Within HSE06+D3, gamma-glycine (C2H5NO2) in #144 (at 1 GPa) is found to have a change in volume of -3.158 %.